Formula, Symmetry, Method, Result
Ag₃Bi₃MnSe₈, R3̄m, r2SCAN+rVV10, site moments (Mn) 3.81 μB
Tb11In6Ge4, I4/mmm, DFT-r2SCAN, mean Bader basin volume (Tb) 19.7 Å³; mean Bader basin volume (In) 32.3 Å³; mean Bader basin volume (Ge) 32.7 Å³
Rb₄CaCd₃Br₁₂, Im3̄m, r2SCAN+rVV10, field gradient Vzz (Rb) 0.35 ×10²¹ V/m²; field gradient's asymmetry (Rb) 0.00; quadrupole coupling size (Rb) 1.11 MHz; highest NQR line (Rb) 0.557 MHz; field gradient Vzz (Ca) 0.00 ×10²¹ V/m²; field gradient Vzz (Cd) -1.97 ×10²¹ V/m²
Fe2Pt3Cu, P4/mmm, DFT-r2SCAN, states at the Fermi level 0.60 per eV per atom
Rb₃MgCl₅, I4/mcm, DFT-HSE06, computed band gap 5.86 eV
Li2MnBr6, R-3, r2SCAN+U+rVV10, magnetisation 0.16 T
Eu₃PbN, Pm3̄m, r2SCAN+rVV10, net moment 4.02 μB/atom
CaPd₃Ge, P4mm, DFT-r2SCAN, mean Bader charge (Ca) 1.45 e; mean Bader charge (Pd) -0.55 e; mean Bader charge (Ge) 0.19 e
HfIrCu, Cmcm, DFT-r2SCAN, mean Bader basin volume (Hf) 13.1 Å³; mean Bader basin volume (Ir) 22.3 Å³; mean Bader basin volume (Cu) 12.8 Å³
YGa3Si, C2/m, DFT-r2SCAN, bulk modulus 71 GPa
Sr₆MgZn₅, Cmmm, DFT-r2SCAN, mean interband ε2 from 800 to 2500 nm 27
BiSb5, Cc, r2SCAN+rVV10, states at Fermi level with spin-orbit coupling 0.03 per eV per atom
C₈H₁₀N₈O₄Zn₂, C2/c, r2SCAN+rVV10, nearest neighbours (N–H) 1.01 Å; nearest neighbours (C–H) 1.08 Å; nearest neighbours (C–O) 1.25 Å; nearest neighbours (C–N) 1.31 Å; nearest neighbours (Zn–O) 1.96 Å
FePt₈Zn₂, C2/m, DFT-r2SCAN, magnetisation 0.32 T; spin polarisation at Fermi level -15 %
Sr₃Pt₇B₂, R3̄m, DFT-r2SCAN, volume 17.4 Å³/atom
Rb₂LiMnBr₅, Cmc2₁, r2SCAN+U+rVV10, net moment 0.00 μB/atom
LiTi₃N₄, Cmmm, DFT-r2SCAN, permittivity at 633 nm (ε1) 9.7; permittivity at 633 nm (ε2) 6.3
Ca₂Zn₇Ga, P4̄m2, DFT-r2SCAN, interband ε2 (3 eV) 6.7; interband ε2 (5 eV) 4.7
La₃Ta₂P₂N₄, I4/mmm, DFT-r2SCAN, nearest neighbours (Ta–N) 2.08 Å; nearest neighbours (Ta–P) 2.43 Å; nearest neighbours (La–N) 2.68 Å
Y₂PtAl₈, P4/mmm, DFT-r2SCAN, mean Bader basin volume (Y) 15.6 Å³; mean Bader basin volume (Pt) 39.6 Å³; mean Bader basin volume (Al) 16.7 Å³
PbY₆O₁₂, P1̄, r2SCAN shifted to the HSE06 gap, refractive index at 589 nm (at 35° from c) 2.33; refractive index at 589 nm (at 41° from b) 2.45; refractive index at 589 nm (at 33° from a) 4.14
PbLa2Br2, P-3m1, r2SCAN+rVV10, electron mass (in the ab plane) 0.32 m_e; electron mass (along c) 0.64 m_e
RhPdAl₂, P4/mmm, DFT-r2SCAN, resistivity times mean free path along worst axis 17.8 ×10⁻¹⁶ Ω m²
Ni₂RhGe, Fmmm, DFT-r2SCAN, computed band gap 0.00 eV
VMnB₄, P6/mmm, DFT-r2SCAN, field gradient Vzz (V) 1.40 ×10²¹ V/m²; field gradient's asymmetry (V) 0.00; quadrupole coupling size (V) 1.76 MHz; highest NQR line (V) 0.377 MHz; field gradient Vzz (Mn) 2.45 ×10²¹ V/m²; field gradient's asymmetry (Mn) 0.00
Mn2Br3F, C2/m, r2SCAN+U+rVV10 shifted to the HSE06 gap, refractive index at 589 nm (at 23° from c) 1.83; refractive index at 589 nm (at 12° from a) 1.84; refractive index at 589 nm (along b) 1.85
Sc₂Cu₂P₃, C2/m, DFT-r2SCAN, mean Bader basin volume (Sc) 10.6 Å³; mean Bader basin volume (Cu) 12.5 Å³; mean Bader basin volume (P) 21.7 Å³
Sr₂CoO₃Cl, P2₁/m, r2SCAN+U, shear modulus 36.3 GPa; Young's modulus 93.0 GPa; Poisson ratio 0.28; density 4.80 g/cm³; hydrostatic bulk modulus 65.7 GPa; universal anisotropy index 2.1
La3NiInS7, P63, DFT-r2SCAN, "electrons per atom (filled shells, La 5d) 1.7; electrons per atom (filled shells, La 4f) 0.2; band centre from the valence band top (filled shells, La 4f) -1.49 eV; electrons per atom (filled shells, Ni 3d) 8.5; band centre from the valence band top (filled shells, Ni 3d) -2.13 eV; electrons per atom (filled shells, In 5s) 0.9"
Li3CuU2Se6, P-1, DFT-r2SCAN, volume 23.5 Å³/atom
La₂Rh₃Sb₂, I2₁3, DFT-r2SCAN, elastic constant (C11) 121 GPa; elastic constant (C12) 52.7 GPa; elastic constant (C44) 28.3 GPa
K₅PdO₂I, P4/mmm, DFT-HSE06, computed band gap 1.62 eV